| Compound | Space group | Case | Functional | Result |
|---|---|---|---|---|
| melilite CoSr2Si2O7 | - | (101) surface | r2SCAN+U | Ead for H2O adsorption -1.20 eV |
| Mo15Y16O48Se | P-1 | - | r2SCAN+U | highest magnetic moment on any atom 1.69 Bohr magnetons; magnetisation μ0M 0.02 T; magnetic energy difference ΔE = E_other − EFM (lowest-energy other order) -48 meV per magnetic atom |
| LiLuCl4 | P2/c | - | r²SCAN | V/N 24 Å^3/atom |
| AuMn6As7O24 | P2_1/m | - | r2SCAN+U | volumetric mass density 4.83 g/cm^3; E_compound − E_competing phases 57 meV/atom |
| Ga8Cd16Ag7NaS32 | Cm | - | r2SCANh | net magnetic moment μ 0.0 μB/atom |
| Ni6Nb7 | R-3m | (01-12) surface | r²SCAN | work function Φ 4.3 eV |
| Al2CuNa2 | R-3m | - | r²SCAN | V/N 25 Å^3/atom |
| moissanite-6H (silicon carbide) | - | point defect B_Si | derived from HSE06, and from the study of a defect (r2SCAN, against HSE06's band edges, with one trapped carrier's self-interaction removed) | depth of the dopant acceptor level from the nearest band edge 0.42 eV |